First-principles data

At the DFT-r2SCAN level, NbMoSi3C5 (No. 160) shows a volume of 11.6 Å³/atom.
At the DFT-PBEsol level, HfCuGa2 (Cmcm) shows a volume of 15.4 Å³/atom.